Compound & Case & Functional & Remark & Result \\
\hline
amorphous InGaZnO4 & O atom (bonded to 1 In, 1 Ga and 1 Zn; 1.73 Å from the defect) at interstitial H (charge +1; as a hydroxyl; nearest metals Ga at 2.3 Å, In at 2.6 Å, Ga at 2.6 Å, Zn at 2.7 Å and Ga at 2.9 Å) & DFT (r2SCAN) & such values missed their lab check; a learned potential made the glass; the sign means little, as η is near 1 & ¹⁷O quadrupolar coupling constant C_Q 3.98 MHz; asymmetry parameter η of the electric field gradient tensor 0.99 \\
SiO2(101) (α-cristobalite, 4.9 single SiOH/nm²) & reaction aniline → NHPh* + H* (by N-H scission, opening one of the surface's Si-O bonds), 1.63 nm² supercell & HSE06-D3(BJ)//r2SCAN+rVV10 & not checked against measurements & ΔE, separated reactants → adsorbed products 0.66 eV \\
AsH3 on fluorinated m-HfO2(-111), surface F density 18.3 × 10¹⁴ cm⁻² & adsorbed without dissociation, 0.76/nm² & r2SCAN+rVV10 & the surface is metastable, as it has a lower form; a bond of the surface opens & shortest As_ads–Hf_surf bond distance 3.07 angstrom; largest adsorption-induced change in As-H bond length -0.017 angstrom \\